1. additional Ga atom dissolved in a-SiC:H (42% H), EF at midgap: r²SCAN+rVV10 on r²SCAN geometries (remark: not checked against measurements; the glass is a bond-switching model; no lower charge was tried) energetically favoured charge state 0.00 e
2. GaN (space group P63mc), P on N's site at the threading screw (c-type) dislocation, Burgers vector [0001], line along [0001], lowest core structure found, one defect per 10.4 Å of line: HSE06 on r²SCAN geometries (remark: not checked against measurements) most stable charge state at the dislocation core with the Fermi level at mid-gap 2 e, equilibrium charge state q in the bulk for EF = E_VBM + Eg/2 0.00 e, charge transition level ε(+2/0) at the dislocation core, relative to the bulk VBM 1.81 eV, bulk defect level (+1/0) above Ev 0.04 eV
3. an extra In atom in hydrogenated amorphous carbon (a-C:H) with 36% H, Fermi level at mid-gap: PBEsol on r²SCAN geometries (remark: not checked against measurements; the glass is a bond-switching model; the cell was lower at charge 0, which isn't counted) energetically favoured charge state 1 e
4. Sc interstitial in hydrogenated amorphous silicon carbonitride (a-SiCN:H, 39 at.% H), EF at midgap: PBEsol on r²SCAN geometries (remark: not checked against measurements; the glass is a bond-switching model) energetically favoured charge state 1 e
5. an extra Sb atom in porous organosilicate glass (SiCOH) with two methyl groups to three Si, Fermi level at mid-gap: r²SCAN+rVV10 on r²SCAN geometries (remark: not checked against measurements; the glass is a bond-switching model) energetically favoured charge state 0.00 e
6. Si (silicon) (space group #227), Sb_Si at the 90° Shockley partial, Burgers vector 1/6⟨112⟩, line along ⟨110⟩, glide plane (111), core structure: glide set, with the double-period reconstruction, one defect per 15.4 Å of line: HSE06 on r²SCAN geometries (remark: not checked against measurements) most stable charge state at the dislocation core with the Fermi level at mid-gap 1 e, equilibrium charge state q in the bulk for EF = E_VBM + Eg/2 1 e
7. one Rh interstitial in FSG (SiOF) with 7% F, EF at midgap: PBEsol on r²SCAN geometries (remark: not checked against measurements; the glass is a bond-switching model) energetically favoured charge state 0.00 e
8. amorphous InGaZnO4 with one added Sc atom, EF at midgap: r²SCAN+rVV10 on r²SCAN geometries (remark: not checked against measurements; a learned potential made the glass) energetically favoured charge state 3 e
9. interstitial Sn atom in organosilicate glass (SiCOH) with 25% CH2 bridges, EF at midgap: r²SCAN+rVV10 on r²SCAN geometries (remark: not checked against measurements; the glass is a bond-switching model; no lower charge was tried) energetically favoured charge state 0.00 e
10. amorphous Ta2O5 with one added Ru atom, EF at midgap: PBEsol on r²SCAN geometries (remark: not checked against measurements; a learned potential made the glass) energetically favoured charge state 3 e
11. extra Sr atom in organosilicate low-k glass (SiCOH) with one methyl group bonded to each Si, EF at midgap: r²SCAN+rVV10 on r²SCAN geometries (remark: not checked against measurements; the glass is a bond-switching model) energetically favoured charge state 2 e
12. K interstitial in carbon-doped oxide (SiCOH) with CH3:Si = 2:3, EF at midgap: DD-PBE0 on r²SCAN geometries (remark: not checked against measurements; the glass is a bond-switching model) energetically favoured charge state 1 e